Computed values

## Y2AlGaN4 (space group Pm)
GGA-PBE results
ρ_calc: 4.631 g/cm3
nearest-neighbor distance averaged over all atoms: 2.016 angstrom
lattice parameter a: 6.555 angstrom
b-axis lattice constant: 3.496 angstrom
unit-cell edge length c: 10.34 angstrom
conventional-cell β: 90.13 deg

## TiNbCu2 (space group P4mm)
r²SCAN results
ρ_calc: 7.628 g/cm3
nearest-neighbor distance averaged over all atoms: 2.594 angstrom
lattice parameter a: 3.124 angstrom
unit-cell edge length c: 5.975 angstrom
average distance from the Nb site to its 14 nearest neighbors: 2.900 angstrom

## CoPt3Ge2Si2 (space group Pm)
GGA-PBE results
ρ_calc: 11.59 g/cm3
nearest-neighbor distance averaged over all atoms: 2.406 angstrom
lattice parameter a: 5.546 angstrom
b-axis lattice constant: 3.603 angstrom
unit-cell edge length c: 6.064 angstrom
conventional-cell β: 90.11 deg

## NaNiTe2 (space group C2/c)
GGA-PBEsol results
ρ_calc: 5.585 g/cm3
nearest-neighbor distance averaged over all atoms: 2.660 angstrom
lattice parameter a: 8.714 angstrom
b-axis lattice constant: 9.603 angstrom
unit-cell edge length c: 5.180 angstrom
conventional-cell β: 112.4 deg